Simulation summary

* rutile tin dioxide, tin vacancies, in the q = -4 charge state: HSE06 (remark: a lower structure may have been missed; this charge state may not be the stable one) radial distance r from the vacancy site to each of the 2 nearest O atoms 2.13 Å, radial distance r from the vacancy to its 3rd to 6th nearest oxygen atoms 2.26 Å